{"compound": "stranskiite (CuZn2As2O8)", "system": "(001) facet, 12.6 Å film", "method": "DFT (r2SCAN)", "conduction band minimum below the vacuum level [eV]": 6.1}